DFT results

| Formula | Symmetry | Theory | Remark | Energy of mixing from InAlO3 and InGaO3 in the R32 structure [meV/atom] |
|---|---|---|---|---|
| In₂AlGaO₆ | #146 | LDA | doubtful: it includes the strain energy of another functional's geometry | -1.180 |